DFT results

* AuInTe2 [I-42m]: r2SCAN magnetic moment 0.00 μB/atom
* PdIn7Se20 [P1]: r²SCAN+rVV10 density 5.30 g/cm³, energy above competing phases 78 meV/atom, cohesive energy 3.13 eV/atom
* cubic Ta2Cd2O7 [Fd-3m, No. 227], (111) face: r2SCAN surface energy 1.38 J/m2
* β-CrAsO4, (100) face: HSE06, as a correction to r²SCAN+rVV10 (remark: about 1.4 eV more on a face of like energy; a learned potential puts a cut that couldn't be used 0.24 J/m² lower) ionisation energy by HSE06 7.16 eV, electron affinity by HSE06 at the most stable face 2.85 eV
* cubic GaSr3O [Pm-3m, No. 221]: r2SCAN magnetic moment 0.00 μB/atom
* rhombohedral In2HgSe2 [R-3m, No. 166]: HSE06 computed least direct gap 1.04 eV, computed band gap with spin-orbit coupling 1.00 eV
* monoclinic Ag40Sb7BS32 [Cm, No. 8]: r²SCANh volume 21.2 Å³/atom
* triclinic VAgP2Se6 [P1, No. 1]: r²SCAN+rVV10 (remark: with a line 95% as strong at 419 cm⁻¹) strongest infrared line 440 cm⁻¹